Simulation summary

[RPBE//rev-vdW-DF2] reaction Ru(cymene)(tmm)* → Ru(cyclo[C(CH(CH3)2)CHCHC(CH2)CHCH])(tmm)* + H* on Ru(0001), cymene: p-cymene, tmm: trimethylenemethane (remark: the reactant is unbound in this method, so this means little): energy barrier for the surface reaction from the adsorbed initial state = 0.38 eV
[GGA-PBEsol] monoclinic (P21/c) HfO2 with Ti on 6.25% of the cation sites, clamped to the polar phase's (111) plane at -3% biaxial strain, in its own lowest orientation, one quasi-random Hf30Ti2O64 cell (remark: not checked against measurements; the monoclinic phase is strongly distorted): energy relative to the polar orthorhombic Pca2_1 film = -33.4 meV per formula unit
[HSE06 ΔSCF on r2SCAN+rVV10 geometries] Si(100)-(2×1), with one OH and one H on each dimer, and every OH on the same side of the row, C atom (in C4F5; bonded to 2 F and C; 1.9 Å above the adsorbate-free surface's top heavy atom) of reacted hexafluorobutadiene (split into C4F5 (on Si) and F (on Si)), coverage 0.85 per nm² (remark: its lab check passed, but had no case like this; other products may be lower; less sure, as electrons probably drifted into a level that the hole pulls down): BE(C 1s) relative to E_vac of the surface prior to adsorption (single-line experimental calibration) = 293.97 eV
[DFT-LDA] a (111) superlattice of perovskite SrTiO3 and CaHfO3, 1 and 1 cation planes in turn, stress-free, space group Pc, pseudocubic axes a ≤ b ≤ c (remark: the same calculation in PBEsol on the r2SCAN+rVV10 structure missed its lab check): electronic contribution to the permittivity along a = 5.24, clamped-ion permittivity along the b axis = 5.26, cc component of the high-frequency dielectric tensor ε_∞ = 5.26
[r2SCAN+rVV10//rev-vdW-DF2] reaction Zr(CH3)Cp2* → Zr(CH3)(Cp)* + (Cp)* on Si-terminated ZrSi2(021) (axes c < a < b) (remark: the same calculation in rev-vdW-DF2 missed its lab check; DFT didn't follow the whole path; further bonds break past the saddle): energy barrier for the surface reaction from the adsorbed initial state = 0.83 eV
[r2SCAN on r2SCAN+rVV10 geometries] B/P co-doped amorphous silica (3 B and 2 P per 14 Si, Si28B6P4O75 supercell), reaction Si-O + NH3 → Si-NH2 + H-O of one molecule with one Si-O bond, averaged over 3 representative bonds (remark: barely checked against measurements; the glass is a bond-switching model; probably about 0.2 eV too low, to judge by coupled cluster on molecules; at some sites a higher saddle may lie on the way; at some sites it includes the molecule's move from another atom, where it may react more easily): activation barrier ΔE‡ referenced to the molecule's most stable precursor state at the bond = 2.33 eV
[RPBE//rev-vdW-DF2] SiCl3F adsorbed on Si-terminated C49-TiSi2(021) (axes a < c < b) (remark: the same calculation in rev-vdW-DF2 missed its lab check): adsorption energy E_ads (negative = bound) = 0.18 eV, formation energy ΔE_f with respect to gaseous HF, SiH4, HCl and H2 = -3.03 eV
[PBE0-D3(BJ)//ωB97X-D3(BJ)] the gas-phase dissociation V(iPr)Cl3 → VCl3 + iPr (remark: not checked against measurements): bond dissociation energy (BDE) at 0 K = 1.57 eV
[GGA-PBEsol] polar orthorhombic (Pca21) HfO2 with Ba on 3.12% of the cation sites and compensating vacancies on 1.56% of the O sites, clamped to the polar phase's (001) plane at +1% biaxial strain, in its own lowest orientation, one quasi-random Hf31BaO63 cell (remark: not checked against measurements): energy relative to the polar orthorhombic Pca2_1 film = -5.5 meV per formula unit
[PBEsol ΔSCF on r2SCAN+rVV10 geometries] Mo(110)-(2×1) with 0.5 ML of O in threefold hollow sites, C atom (bonded to H, C and N; one of 2 alike) of intact adsorbed imidazole, adsorbed at a surface density of 0.89 × 10¹⁴ per cm² (remark: not checked against measurements; at best metastable, as a reacted form is lower): core-level C 1s binding-energy shift (relative to C bonded to H, C and N in gaseous imidazole, 1.37 and 1.37 Å from its heavy neighbours, after adding the adsorbate-free surface's work function) = -0.20 eV
[r2SCAN-D4//ωB97X-D3(BJ)] gas-phase dissociative electron attachment e⁻ + Ga(EtCp)Me → Ga(EtCp) + CH3⁻ (remark: not checked against measurements): thermochemical threshold at 0 K = 0.43 eV
[B2GP-PLYP-D3(BJ)//ωB97X-D3(BJ)] gaseous MoCl6, name: molybdenum hexachloride (remark: not checked against measurements): adiabatic ionization potential with rearrangement of the cation = 9.51 eV, vertical first electron affinity = 4.15 eV, adiabatic electron affinity = 4.42 eV, vertical detachment energy of the anion = 4.37 eV
[HSE06 ΔSCF on r2SCAN+rVV10 geometries] SiO2(101) (α-cristobalite, single SiOH: 4.9 nm⁻²), surface O atom (bonded to H and Si, and to Hf of the adsorbate; level with the adsorbate-free surface's top heavy atom) beside reacted Hf(OEt)4 (turned into C8H21HfO4 (with H from the slab, on O)), adsorbed at a surface density of 0.61 × 10¹⁴ per cm² (remark: its lab check passed, but had no case like this; other products may be lower): BE(O 1s) relative to E_vac of the surface prior to adsorption (single-line experimental calibration) = 538.90 eV, ΔE_B(O 1s) relative to the substrate line = 0.95 eV
[RPBE//PBE0-D3(BJ)] gas-phase reaction Ta2(CH3O)10 → 2 Ta(CH3O)5 (remark: not checked against measurements): ΔH_diss(298 K) = 11.1 kJ mol⁻¹
[ωB97X-D3(BJ)] gaseous HfCl4(PMe3), name: tetrachloro(trimethylphosphine)hafnium: ZPVE = 3.279 eV
[rev-vdW-DF2] Rh(211) slab with a SiCl adsorbate layer, slab area 1.07 × 10⁻¹⁴ cm² per cell (remark: the surface itself rearranges; at best metastable in rev-vdW-DF2; a forced packing, past saturation): work function at an adsorbate density of 13.1 nm⁻² = 5.29 eV, average net Bader charge on each adsorbate at 13.1 nm^-2 = 0.64 e